DFT results

formula; system; theory; remark; contribution of the assigned motion to the band [%]
2×1-reconstructed (100) face of silicon with each row consisting of identically oriented OH–Si–Si–H dimers; "band of the antisymmetric deformation of CH3 bonded to N (the higher in wavenumber of 2 such; 3 modes per cell) at the reacting site after the step O-H* + Hf(NEtMe)4 → O-Hf(NEtMe)3* + HNEtMe, 1.2 nm² cell"; r²SCAN+rVV10; the product may have lower forms; 73
low-cristobalite SiO2(101) (single-silanol coverage: 4.9 nm⁻²); "band of the umbrella of CH3 bonded to C (mixed with the wag of CH2 bonded to C and N; 3 modes per cell) at the reacting site after the step O-H* + Hf(NEtMe)4 → O-Hf(NEtMe)3* + HNEtMe, 1.6 nm² cell"; r²SCAN+rVV10; the product may have lower forms; 64